Simulation summary

compound; symmetry; method; remark; result
ReW9; P-1; r2SCAN; -; E_f 0.01 eV per atom
V2SiO4; Cmmm; r2SCAN; -; volume 10.4 Å^3/atom
BeS(110) with a cubic CdSe(110) overlayer; -; r2SCAN+rVV10; -; "interfacial work of separation 0.263 J/m^2; d_min (film–substrate) 2.28 Å; interfacial dipole energy -0.306 eV"
RbTmO2(0001) with a RbCl(110) overlayer; -; r2SCAN+rVV10; -; "interfacial work of separation 0.162 J/m^2; d_min (film–substrate) 3.41 Å; interfacial dipole energy 0.205 eV"
Si(100) covered by SrO(100); -; r2SCAN+rVV10 with HSE06 band edges; -; "valence band step from the substrate to the film -2.44 eV; conduction band step from the substrate to the film 1.22 eV"
GaAs/In0.125Ga0.875As0.6875Sb0.3125, coherently strained to (001)-oriented GaAs; -; HSE06 + spin-orbit coupling; -; "conduction band step from the first layer to the second layer -0.0417 eV; valence band step from the second layer to the first layer -0.517 eV; calculated band gap of the first layer 1.30 eV; calculated band gap of the second layer 0.745 eV"
TaSi2(0001)/CaO(100) interface; -; r2SCAN+rVV10 with HSE06 band edges; this method failed a lab check: a barrier's change between two metals on one substrate; "barrier height Φ_Bn 1.43 eV; barrier height Φ_Bp 3.88 eV"
BaMg2As2(10-11) covered by KCl(100); -; r2SCAN+rVV10 with HSE06 band edges; -; "valence band step from the substrate to the film -4.33 eV; conduction band step from the substrate to the film 0.688 eV"
hexagonal CdSe(10-10) covered by LiCl(100), coincidence cell 2; -; r2SCAN+rVV10 with HSE06 band edges; -; "valence band step from the substrate to the film -2.30 eV; conduction band step from the substrate to the film 4.14 eV"
P-3m1 SnS2(0001) on P42/mbc SeO2(100); -; r2SCAN+rVV10 with HSE06 band edges; -; "valence band step from the substrate to the film 1.92 eV; conduction band step from the substrate to the film -0.817 eV"
R-3 ZnPdF6(01-12) on 4H SiC(11-20); -; r2SCAN+rVV10; -; "interfacial work of separation 3.45 J/m^2; d_min (film–substrate) 1.44 Å; interfacial dipole energy 2.65 eV"
PtSe2 monolayer supported on Cu3Au(111); -; r2SCAN+rVV10; -; "work per unit area to rigidly separate the interface 0.926 J/m^2; interfacial separation d_int 2.49 Å; WF of the contact 5.20 eV; vacuum-level shift ΔE_vac upon sheet adsorption -0.361 eV"